Calculated properties

r2SCAN gives hexagonal TbZnSn [No. 186] an elastic shear modulus of 40 GPa and a tensile modulus of 101 GPa.